Calculated properties

Task: estimate the DFT-LDA result for ZrLuN$_{2}$ in P4/mmm, no. 123.
Answer: energy of formation -2.2 eV/atom

Task: estimate the r²SCAN result for ZnFe$_{3}$ in I4/mmm, no. 139 (remark: doubtful: it relaxed to a cell whose proportions differ from the given one's by over 8%).
Answer: energy of formation 0.0 eV/atom